At the PBEsol on HSE06 geometries level, Y_Hf in monoclinic HfO2 (charge 0, spin 1/2, about C1 symmetry) (remark: a lower, rearranged state exists) shows a sum of Hf atomic spin populations of -0.04 electrons, a sum of O atomic spin populations of 1.05 electrons and a sum of Y atomic spin populations of 0.00 electrons.